Within ωB97X-D3(BJ), gaseous IrOF⁻ (doublet, anion of: fluorooxoiridium) is found to have a zero-point energy of 0.106 eV.

Within r2SCAN+rVV10//rev-vdW-DF2, the reaction Mo(CH2CHCH2)Cp(CO)2* → Mo(CH2CHCH2)Cp(CO)* + CO* on Mo(110) precovered with 11.4 H per nm² (1.75 nm² surface supercell) (remark: the same calculation in rev-vdW-DF2 missed its lab check on clean surfaces' barriers; no saddle, as the path falls straight to the products) is found to have an energy of the proposed path's top relative to the gas-phase reactant of -3.62 eV.

outward hopping of atomic O at the Cu(100) facet (1.7 O atoms/nm², from the lowest-energy site at a depth of 2.15–4.3 Å to the lowest-energy site within 2.15 Å below the surface) was studied in RPBE + harmonic transition-state theory on rescaled rev-vdW-DF2 geometries and vibrations, where its log10 of the rate constant in s⁻¹ (200 °C) equals 7.1, its log10 of the rate constant in s⁻¹ (300 °C) equals 8.1 and its log10 of the rate constant in s⁻¹ (400 °C) equals 8.9.

Within transition-state theory on optB88-vdW//r2SCAN+rVV10, MoCl5 adsorbed on a full inhibitor layer of aniline (bound by aniline → C6H6N* + H*; 2.7 per nm²), less one molecule per cell, on clean NiSi(010) (Pnma setting, b the shortest axis) (1.13 nm² surface unit cell) (remark: not checked against measurements; the slab has a lower form; with estimated vibrations) is found to have a Arrhenius activation energy of molecular desorption (400 °C) of 2.74 eV, a log10 of the rate constant of molecular desorption in s⁻¹ (250 °C) of -8.9, a log10 of the rate constant of molecular desorption in s⁻¹ (400 °C) of -3.0 and a log10 of the rate constant of molecular desorption in s⁻¹ (550 °C) of 0.7.